Computed values

* Co3Si2 (P-3m1), Al substituting for Si, 1 in 12: optB86b-vdW (remark: doubtful: it includes the strain energy of another functional's geometry) substitution energy E_sub 0.8 eV
* Mn2FeCo (I4/mmm): MACE-MPA-0 (machine-learned potential) wavenumber of the lowest-lying optical phonon at the Brillouin zone centre (negative if imaginary) 138.1 1/cm
* Bi2S3 (R-3c), (0001) surface, 12.4 Å film: r2SCAN ionization energy 4.9 eV
* La2PdAl6 (P-3m1), (10-10) surface, 5.2 Å film: HSE06 (remark: doubtful) density of electronic states g(E) within roughly 0.2 eV on either side of the Fermi level 0.372 states/eV per atom
* W4VO12 (I4/mmm), neutral vanadium-on-W antisite, simulation box of 34 atoms: r2SCAN (remark: doubtful) density of electronic states g(E) within roughly 0.4 eV on either side of the Fermi level 0.244 states/eV per atom, spin polarization around the Fermi energy 32.54 %, net spin magnetisation per cell 6.392 μ_B, maximum spin magnetic moment on a single atom 1.877 μ_B
* Cd3STe2 (Imm2), (100) surface, 11.1 Å film: r2SCAN calculated lowest direct bandgap 1.794 eV
* HgCd2Te3 (Cmc21): r2SCAN bulk modulus K 40 GPa
* Ba3MoWO9 (R3c): PBEsol ΔEf -2.7 eV/atom
* PbGe3Te12 (I4/mmm): PBEsol (remark: doubtful: the cell and its end members may not have kept one structure) ΔE_mix vs. P4/mmm PbTe3 and P4/mmm GeTe3 -0.911 meV/atom
* CuAl5, (110) film, about 9 Å thick ({111} on the underlying cubic axes): PBEsol E_vac − EF 3.9 eV
* RuOs3P2O10 (C2/m): r2SCAN D_calc 7.969 g/cm³, mean nearest-neighbour distance 1.738 Å, length of lattice vector a 13.77 Å, cell length b 5.416 Å, length of lattice vector c 5.395 Å, ∠(a, c) of the conventional cell 112.3 °
* CoNi6Sb (P4/mmm): PBEsol magnetization M 0.5 μB/atom
* LaCoGeN (P4/nmm): r²SCAN+rVV10 density of electronic states g(E) within roughly 0.2 eV on either side of the Fermi level 0.458 states/eV per atom
* IrRh8 (I4/mmm), (001) surface, 7.6 Å film: HSE06 (remark: doubtful: it includes the strain energy of another functional's geometry) surface energy γ 2.9 J/m²
* ZnCo2V2 (P4/mbm), (101) surface, slab thickness = 9.9 Å: LDA density of electronic states g(E) within roughly 0.2 eV on either side of the Fermi level 1.079 states/eV per atom
* SrTi2Nb2O6 (P4/mmm): HSE06 calculated energy gap between occupied and unoccupied states 0.146 eV
* La4CoCl5 (C2/m), neutral Cl interstitial, 30-atom cell, from the pure elements: SevenNet-l3i5 (machine-learned potential) defect formation energy -2.6 eV
* MgSrH4 (Cmc21), (010) surface, slab thickness = 6.6 Å: r2SCAN conduction band minimum below the vacuum level 2.0 eV
* Ga2Co3Ge (Cmmm), Al-for-Ge substitution (Al_Ge), substituted fraction x = 1/4: PBEsol density of electronic states g(E) within roughly 0.4 eV on either side of the Fermi level 0.571 states/eV per atom, spin polarization around the Fermi energy 21.05 %, net spin magnetisation per cell 5.087 μ_B, maximum spin magnetic moment on a single atom 0.485 μ_B
* MnWTa2 (Fm-3m), (110) surface, slab thickness = 6.6 Å: PBEsol+SOC surface energy γ 3.1 J/m²
* AlZnSbTe (R3m): HSE06 ΔEf -0.4 eV/atom
* γ-GaSe (R3m), Pb-for-Ga substitution (Pb_Ga) (site 2 of 2), substituted fraction x = 1/14: r²SCAN+D3(BJ) length of lattice vector a 3.799 Å, mean distance between the dopant and its 4 nearest neighbours 2.788 Å, change in average atomic volume 2.879 %
* TiFe4In (F-43m), Ta substituting for Ti, 1 in 4: r2SCAN (remark: doubtful) substitution energy E_sub 0.5 eV
* Zn3RhCa3 (P-1), Ga-for-Zn substitution (Ga_Zn) (3-fold site), substituted fraction x = 1/12: rev-vdW-DF2 (remark: doubtful: it includes the strain energy of another functional's geometry) substitution energy E_sub -0.5 eV
* AlZr2C (Cmcm): HSE12s calculated band gap Eg 0.0 eV
* Al5Rh6Ti (Cmmm), neutral vacancy on the Al sublattice (V_Al) (site 1 of 3), 36-atom cell, chemical potentials of the pure elements: HSE06 (remark: doubtful: it includes the strain energy of another functional's geometry) defect formation energy 2.1 eV
* AlGaBN3 (Cmc21), neutral vacancy on the N sublattice (V_N) (site 1 of 3), 24-atom cell, chemical potentials of the pure elements: PET-OMat-S (machine-learned potential) defect formation energy 3.8 eV
* RhV7 (I4/mmm): r²SCAN+SOC (remark: doubtful: it includes the strain energy of another functional's geometry) ΔEf -0.2 eV/atom
* MgC2 (P42/mnm), Au-for-Mg substitution (Au_Mg), dopant: Au, 12.5%: LDA (remark: doubtful) net spin magnetisation per cell 0.003 μ_B, maximum spin magnetic moment on a single atom 0.001 μ_B
* ordered Sc0.125In0.75Ga0.125N (C2/m), neutral Sc-on-In antisite (Sc_In) (site 3 of 3), simulation box of 32 atoms: r2SCAN average nearest-neighbor outward relaxation at the defect site -0.036 Å, maximum host-atom displacement 0.123 Å
* Pb4GeSe5 (I4), (100) surface, 9.5 Å film: SOGGA ionization energy 4.6 eV
* Zr3Co2PtAl3 (P-62m), (10-10) surface, 18.0 Å film: r2SCAN mean nearest-neighbour distance 2.568 Å, z_max − z_min of the slab's atomic positions 16.62 Å, separation of the closest pair of atoms 2.463 Å